Calculated properties

Calculations on a Cu substitutional on Li (Cu(Li)) in β-Li3O4P (crystallographic site 2a located at 0, 0.16, 0) with r2SCAN with HSE06 band edges (remark: further charges may be stable) yield a number of unpaired electrons in the +2 charge state of 2, a number of unpaired electrons in the +1 charge state of 1, a number of unpaired electrons in the 0 charge state of 0.00 and a number of unpaired electrons in the -2 charge state of 0.00. With r2SCAN with HSE06 band edges, we obtain for a S substitutional on F (S(F)) in AsFHg2O4 (C2/c, #15) (remark: further charges may be stable) a number of unpaired electrons in the +2 charge state of 1, a number of unpaired electrons in the +1 charge state of 0.00 and a number of unpaired electrons in the -1 charge state of 0.00. Calculations on F on O's site in Sr3WO6 (P21/c) (site 4e at 0.27 0.74 0.44) with r2SCAN with HSE06 band edges (remark: further charges may be stable) yield a number of unpaired electrons in the +1 charge state of 0.00 and a number of unpaired electrons in the 0 charge state of 1. With r2SCAN+rVV10 with HSE06 band edges, we obtain for Mg on In's site in Zn3In2Se6 (R3) (site 3a at 0 0 0.16) (remark: further charges may be stable) a number of unpaired electrons in the 0 charge state of 1 and a number of unpaired electrons in the -1 charge state of 0.00.